Calculated properties

| Formula | Functional | Remark | Result |
|---|---|---|---|
| diffusive transport of boron along the Σ3[1-10](111) symmetric tilt GB in molybdenum (bcc) | r²SCAN | this method missed its lab check | interstitial B migration energy along [1-10] 1.87 eV; interstitial B migration energy along [11-2] 1.91 eV |
| B solute diffusion in the bcc W lattice | PBEsol | the same calculation in r2SCAN missed its lab check | migration barrier of the interstitial B 1.60 eV |